{"compound": "CsDyS₂", "space_group": "P6₃/mmc, no. 194", "method": "r²SCAN+rVV10", "electrons per atom (filled shells, Cs 5p)": 5.9, "band centre from the valence band top (filled shells, Cs 5p) [eV]": -7.93, "electrons per atom (filled shells, Dy 5d)": 1.8, "electrons per atom (filled shells, S 3p)": 4.9, "band centre from the valence band top (filled shells, S 3p) [eV]": -1.36}
{"compound": "C₁₁H₁₃N₅O₅", "space_group": "P1, no. 1", "method": "r²SCAN+rVV10", "electrons per atom (filled shells, N 2p)": 3.6, "band centre from the valence band top (filled shells, N 2p) [eV]": -4.84}
{"compound": "AgPb₂PaS₅", "space_group": "Cmc2₁, no. 36", "method": "r²SCAN+rVV10", "electrons per atom (filled shells, Pa 5f)": 1.7, "band centre from the valence band top (filled shells, Pa 5f) [eV]": -1.59, "electrons per atom (filled shells, S 3p)": 4.5, "band centre from the valence band top (filled shells, S 3p) [eV]": -2.37}
{"compound": "V₂RhC", "space_group": "R3m, no. 160", "method": "r2SCAN", "electrons per atom (filled shells, V 3d)": 3.8, "band centre from the Fermi level (filled shells, V 3d) [eV]": -2.73, "electrons per atom (filled shells, Rh 4d)": 8.2, "band centre from the Fermi level (filled shells, Rh 4d) [eV]": -2.94, "electrons per atom (filled shells, C 2p)": 3.3, "band centre from the Fermi level (filled shells, C 2p) [eV]": -4.75}
{"compound": "LiPb₂YTe₄", "space_group": "P2/m, no. 10", "method": "r²SCAN+rVV10", "electrons per atom (filled shells, Pb 6s)": 2.0, "band centre from the valence band top (filled shells, Pb 6s) [eV]": -7.86, "electrons per atom (filled shells, Pb 6p)": 1.7, "electrons per atom (filled shells, Y 4d)": 1.8, "electrons per atom (filled shells, Te 5s)": 1.7, "band centre from the valence band top (filled shells, Te 5s) [eV]": -11.04}
{"compound": "Mn3Cl7F", "space_group": "Cm", "method": "r²SCAN+U+rVV10", "electrons per atom (filled shells, Mn 3d)": 5.1, "band centre from the Fermi level (filled shells, Mn 3d) [eV]": -3.76, "electrons per atom (filled shells, Cl 3p)": 5.5, "band centre from the Fermi level (filled shells, Cl 3p) [eV]": -2.71, "electrons per atom (filled shells, F 2p)": 5.7, "band centre from the Fermi level (filled shells, F 2p) [eV]": -4.58}
{"compound": "TlTmTe2", "space_group": "R-3m", "method": "r²SCAN+rVV10", "electrons per atom (filled shells, Tl 6s)": 1.9, "band centre from the valence band top (filled shells, Tl 6s) [eV]": -5.57, "electrons per atom (filled shells, Tl 6p)": 1.0, "electrons per atom (filled shells, Tm 5d)": 1.9, "electrons per atom (filled shells, Te 5s)": 1.7, "band centre from the valence band top (filled shells, Te 5s) [eV]": -11.42}
{"compound": "Sc₃NiN", "space_group": "Cmcm, no. 63", "method": "r2SCAN", "electrons per atom (filled shells, Sc 3d)": 1.7, "band centre from the Fermi level (filled shells, Sc 3d) [eV]": -1.95, "electrons per atom (filled shells, Ni 3d)": 8.9, "band centre from the Fermi level (filled shells, Ni 3d) [eV]": -1.97, "electrons per atom (filled shells, N 2p)": 4.3, "band centre from the Fermi level (filled shells, N 2p) [eV]": -3.90}
{"compound": "Rb₂UO₂S₂", "space_group": "C2/m, no. 12", "method": "r²SCAN+rVV10", "electrons per atom (filled shells, Rb 4p)": 6.0, "band centre from the valence band top (filled shells, Rb 4p) [eV]": -9.52, "electrons per atom (filled shells, U 6d)": 2.3, "band centre from the valence band top (filled shells, U 6d) [eV]": -3.75, "electrons per atom (filled shells, U 5f)": 2.7, "band centre from the valence band top (filled shells, U 5f) [eV]": -2.03}
{"compound": "CsLaTe₄", "space_group": "P4/nbm, no. 125", "method": "r²SCAN+rVV10", "electrons per atom (filled shells, Cs 5p)": 6.0, "band centre from the valence band top (filled shells, Cs 5p) [eV]": -9.01, "electrons per atom (filled shells, La 5d)": 1.9, "electrons per atom (filled shells, La 4f)": 0.2, "band centre from the valence band top (filled shells, La 4f) [eV]": -1.59, "electrons per atom (filled shells, Te 5s)": 1.8}
{"compound": "LaNi4Zn2", "space_group": "I4/mmm", "method": "r2SCAN", "electrons per atom (filled shells, Zn 3d)": 9.9, "band centre from the Fermi level (filled shells, Zn 3d) [eV]": -7.19}
{"compound": "AgIn₂Po₃I", "space_group": "Cm, no. 8", "method": "r²SCAN+rVV10", "electrons per atom (filled shells, Ag 4d)": 9.9, "band centre from the valence band top (filled shells, Ag 4d) [eV]": -3.96, "electrons per atom (filled shells, In 5s)": 1.2, "band centre from the valence band top (filled shells, In 5s) [eV]": -5.86, "electrons per atom (filled shells, In 5p)": 1.7, "electrons per atom (filled shells, Po 6p)": 4.3}
{"compound": "CaTe₂F₁₀", "space_group": "C2/c, no. 15", "method": "r²SCAN+rVV10", "electrons per atom (filled shells, Te 5s)": 1.6, "band centre from the valence band top (filled shells, Te 5s) [eV]": -7.29, "electrons per atom (filled shells, Te 5p)": 1.5, "band centre from the valence band top (filled shells, Te 5p) [eV]": -4.35, "electrons per atom (filled shells, F 2p)": 5.6, "band centre from the valence band top (filled shells, F 2p) [eV]": -2.86}
{"compound": "YSc2Sn", "space_group": "P4/mmm", "method": "r2SCAN", "electrons per atom (filled shells, Sn 5p)": 3.4, "band centre from the Fermi level (filled shells, Sn 5p) [eV]": -2.51}
{"compound": "Ce₆CdSi₂S₁₄", "space_group": "P3, no. 143", "method": "r2SCAN", "electrons per atom (filled shells, S 3p)": 4.7, "band centre from the valence band top (filled shells, S 3p) [eV]": -3.21}
{"compound": "Cu₂Au₆Ge", "space_group": "C2/m, no. 12", "method": "r2SCAN", "electrons per atom (filled shells, Cu 3d)": 9.8, "band centre from the Fermi level (filled shells, Cu 3d) [eV]": -2.47, "electrons per atom (filled shells, Au 5d)": 9.7, "band centre from the Fermi level (filled shells, Au 5d) [eV]": -4.72, "electrons per atom (filled shells, Ge 4s)": 1.7, "band centre from the Fermi level (filled shells, Ge 4s) [eV]": -8.47}
{"compound": "K₄EuP₂S₈", "space_group": "Ibam, no. 72", "method": "r²SCAN+rVV10", "electrons per atom (filled shells, S 3p)": 4.7, "band centre from the valence band top (filled shells, S 3p) [eV]": -4.28}
{"compound": "Na2Li(NH2)3", "space_group": "P42/m", "method": "r2SCAN", "electrons per atom (filled shells, N 2p)": 4.5, "band centre from the valence band top (filled shells, N 2p) [eV]": -2.59, "electrons per atom (filled shells, H 1s)": 0.4, "band centre from the valence band top (filled shells, H 1s) [eV]": -5.83}
{"compound": "CoFeP₄O₁₂", "space_group": "C2/c, no. 15", "method": "r²SCAN+U", "electrons per atom (filled shells, O 2p)": 4.8, "band centre from the valence band top (filled shells, O 2p) [eV]": -5.12}
{"compound": "Fe₃Br₈", "space_group": "C2/m, no. 12", "method": "r²SCAN+U+rVV10", "electrons per atom (filled shells, Fe 3d)": 6.0, "band centre from the valence band top (filled shells, Fe 3d) [eV]": -4.83, "electrons per atom (filled shells, Br 4p)": 5.5, "band centre from the valence band top (filled shells, Br 4p) [eV]": -1.67}
{"compound": "Eu₃Gd(PO₄)₄", "space_group": "Cm, no. 8", "method": "r2SCAN", "electrons per atom (filled shells, Gd 4f)": 7.1, "band centre from the valence band top (filled shells, Gd 4f) [eV]": -2.35, "electrons per atom (filled shells, P 3p)": 1.0, "band centre from the valence band top (filled shells, P 3p) [eV]": -5.14, "electrons per atom (filled shells, O 2p)": 4.9, "band centre from the valence band top (filled shells, O 2p) [eV]": -2.71}
{"compound": "La₆ZnSb₁₅", "space_group": "Imm2, no. 44", "method": "r²SCAN+rVV10", "electrons per atom (filled shells, La 5d)": 2.1, "band centre from the Fermi level (filled shells, La 5d) [eV]": -2.44, "electrons per atom (filled shells, La 4f)": 0.2, "band centre from the Fermi level (filled shells, La 4f) [eV]": -1.37, "electrons per atom (filled shells, Zn 3d)": 10, "band centre from the Fermi level (filled shells, Zn 3d) [eV]": -7.63}
{"compound": "SrZn2GaAl", "space_group": "Imm2", "method": "r2SCAN", "electrons per atom (filled shells, Al 3p)": 2.8, "band centre from the Fermi level (filled shells, Al 3p) [eV]": -2.90}
{"compound": "Na4CeAc3S8", "space_group": "R-3m", "method": "r²SCAN+rVV10", "electrons per atom (filled shells, Ce 5d)": 1.7, "electrons per atom (filled shells, Ce 4f)": 1.2, "band centre from the valence band top (filled shells, Ce 4f) [eV]": -0.26, "electrons per atom (filled shells, Ac 6d)": 1.8, "electrons per atom (filled shells, Ac 5f)": 0.4, "band centre from the valence band top (filled shells, Ac 5f) [eV]": -2.76}
{"compound": "Sr2Mg3Au6", "space_group": "R-3c", "method": "r2SCAN", "electrons per atom (filled shells, Au 5d)": 9.8, "band centre from the Fermi level (filled shells, Au 5d) [eV]": -4.71}
{"compound": "C₁₂H₈O₄Pb", "space_group": "C2/c, no. 15", "method": "r²SCAN+rVV10", "electrons per atom (filled shells, C 2p)": 2.7, "band centre from the valence band top (filled shells, C 2p) [eV]": -4.77, "electrons per atom (filled shells, O 2p)": 4.7, "band centre from the valence band top (filled shells, O 2p) [eV]": -3.23}
{"compound": "Ba₂NiGe", "space_group": "R3m, no. 160", "method": "r²SCAN+rVV10", "electrons per atom (filled shells, Ba 5p)": 6.0, "band centre from the Fermi level (filled shells, Ba 5p) [eV]": -13.96, "electrons per atom (filled shells, Ni 3d)": 9.0, "band centre from the Fermi level (filled shells, Ni 3d) [eV]": -1.47, "electrons per atom (filled shells, Ge 4s)": 1.7, "band centre from the Fermi level (filled shells, Ge 4s) [eV]": -8.15}
{"compound": "Ag₇Ge", "space_group": "Fm3̄m, no. 225", "method": "r2SCAN", "electrons per atom (filled shells, Ag 4d)": 9.9, "band centre from the Fermi level (filled shells, Ag 4d) [eV]": -4.89, "electrons per atom (filled shells, Ge 4s)": 1.8, "band centre from the Fermi level (filled shells, Ge 4s) [eV]": -8.34, "electrons per atom (filled shells, Ge 4p)": 3.2, "band centre from the Fermi level (filled shells, Ge 4p) [eV]": -3.42}
{"compound": "BaSc₂Pt₉", "space_group": "R3̄m, no. 166", "method": "r2SCAN", "electrons per atom (filled shells, Ba 5p)": 6.0, "band centre from the Fermi level (filled shells, Ba 5p) [eV]": -12.68, "electrons per atom (filled shells, Sc 3d)": 1.7, "band centre from the Fermi level (filled shells, Sc 3d) [eV]": -2.86, "electrons per atom (filled shells, Pt 5d)": 9.0, "band centre from the Fermi level (filled shells, Pt 5d) [eV]": -3.40}
{"compound": "Rh₂CrGa", "space_group": "I4/mmm, no. 139", "method": "r2SCAN", "electrons per atom (filled shells, Ga 4p)": 2.3, "band centre from the Fermi level (filled shells, Ga 4p) [eV]": -3.88}
{"compound": "CsK₂Sb₂Br₉", "space_group": "P3̄m1, no. 164", "method": "r²SCAN+rVV10", "electrons per atom (filled shells, Sb 5p)": 2.2, "electrons per atom (filled shells, Br 4p)": 5.5, "band centre from the valence band top (filled shells, Br 4p) [eV]": -2.56}
{"compound": "AgPd₂O₃", "space_group": "P3̄m1, no. 164", "method": "r2SCAN", "electrons per atom (filled shells, Ag 4d)": 9.9, "band centre from the valence band top (filled shells, Ag 4d) [eV]": -2.99, "electrons per atom (filled shells, Pd 4d)": 8.4, "band centre from the valence band top (filled shells, Pd 4d) [eV]": -3.28, "electrons per atom (filled shells, O 2p)": 4.8, "band centre from the valence band top (filled shells, O 2p) [eV]": -4.31}